Formula, System, Method, Electron band mass [m_0]
Bi2S3, sheet, r2SCAN+D3(BJ), 0.30